DFT results

- Hf3TiSi8 (C222): PBE mean distance from Hf to its 10 nearest neighbours 2.796 Å
- HfZrTi2Ge2Si6 (C2): r2SCAN mean distance from Hf to its 10 nearest neighbours 2.773 Å, mean distance from Zr to its 10 nearest neighbours 2.787 Å